crystal  symmetry  case  method  remark  volume change at 22.5% tensile strain [%]  volume change at 25% tensile strain [%]  volume change at 27.5% tensile strain [%]  volume change at 30% tensile strain [%]  volume change at 32.5% tensile strain [%]  volume change at 35% tensile strain [%]
ZrN  Fm-3m  under a constant hydrostatic pressure of 4 GPa, in tension along [111], other stresses relaxed, stress and strain counted from the hydrostatic state  DFT (r2SCAN)  past the first instability in r2SCAN  12.6  14.5  16.5  18.5  20.6  22.7